DFT results

The reaction N-H* + MoO2(acac)2 → N-MoO2(acac)* + Hacac (MoO2(acac)2 = bis(acetylacetonato)dioxomolybdenum) at a full inhibitor layer of acetylacetone (enol) (bound by Hacac + NH2* → C5H7O2* + NH3; 3.4 per nm²), less one molecule per cell, on a-Si₃N₄ surface bearing 4.3 NH₂ groups and 4.3 NH groups per nm² (1.16 nm² cell, gas at 10 Pa) was studied in transition-state theory on rev-vdW-DF2//r2SCAN+rVV10 (remark: not checked against measurements; its edge-sharing tetrahedra may be unusually reactive; one patch of a glass that a learned potential made; the slab has a lower form; with estimated vibrations), where its log10(k_rev/s⁻¹) at 250 °C equals 4.1 and its log10 of the probability of reaction per gas-surface collision at 250 °C equals -18.6.

the reaction acac* + CH3CH2OH* → Hacac* + CH3CH2O* on Ru(0001) (Hacac: acetylacetone (enol), acac: acetylacetonate) was studied in optB88-vdW//rev-vdW-DF2 (remark: the same calculation in rev-vdW-DF2 missed its lab check), where its reaction barrier referenced to the separately adsorbed reactants equals 0.11 eV.

An O atom (bonded to 2 In and 1 Zn; 3.79 Å from the defect) at an O vacancy holding one H (charge +1; as H on metal; the missing O was bonded to 1 In, 2 Ga and 1 Zn; nearest metals Ga at 1.8 Å, Zn at 2.0 Å, Ga at 2.3 Å, In at 2.6 Å and In at 3.3 Å) in amorphous mixed oxide of indium, gallium and zinc in the atomic proportions 2:1:3 was studied in r²SCAN (remark: such values missed their lab check; a learned potential made the glass), where its electric quadrupole coupling constant C_Q of the O-17 nucleus equals -4.47 MHz and its asymmetry parameter η of the electric field gradient tensor equals 0.42.

N on O's site in α-Al2O3 in R-3c (charge -1, C2 symmetry) was studied in RPBE at r2SCAN's lattice, where its interatomic distance d_N–Al from the defect N, averaged over 4 adjacent Al atoms equals 1.852 Å.